Compound	Symmetry	Case	Functional	Result
Ge5Si	I-4m2	-0.8% biaxial strain in the (001) plane	rSCAN	calculated Eg^dir 0.780 eV
discandium carbide	P-3m1, #164	-	DFT (LDA)	mean atomic volume 17.1 Å3/atom